Computed values

Within r2SCAN+U+rVV10, FePtBr6 (C2/c) is found to have an average electron effective mass of 3.10 m0.
Ti<sub>2</sub>O<sub>3</sub> (No. 12) was studied in r2SCAN+U, where its average electron effective mass equals 4.60 m0.
La<sub>3</sub>GdN<sub>4</sub> (No. 1) was studied in r2SCAN, where its average electron effective mass equals 0.87 m0.
Within r2SCAN, Ag<sub>4</sub>GeO<sub>4</sub> (No. 2) is found to have an average electron effective mass of 0.45 m0.